When interstitial H in bridgmanite (MgSiO3) in Pnma is calculated with r²SCAN, the partial atomic volume of a single added H atom is 32.6 Å3 and the change in total magnetic moment of the cell on adding one H atom is 1 μ_B.